We ran DD-PBE0 on HSE06 geometries on a pair made of the F interstitial and the H interstitial in quartz (silica) (P3_221, no. 154) (-1 charge state, S = 1/2, symmetry close to C1) (remark: this charge is never the stable one) and found that its net spin on all the F atoms is 0.01 electrons, its net spin on all the H atoms is 0.83 electrons, its net spin on all the O atoms is 0.16 electrons and its net spin on all the Si atoms is 0.00 electrons.